Calculated properties

Calculations on HfNiAu (space group I4mm) with PBEsol + spin-orbit coupling yield a phonon energy below which half of the resistivity at 77 K lies of 14 meV.
With r2SCAN, we obtain for Zn4Ag4Mg (space group #139) a superconducting gap of 0.018 meV, a London penetration depth of 27 nm, a coherence length of 11000 nm, a Sommerfeld coefficient with phonon enhancement of 7.3 mJ/(K² mol of formula units), a states of both spins at Fermi level of 0.25 per eV per atom and a plasma energy of 8.5 eV.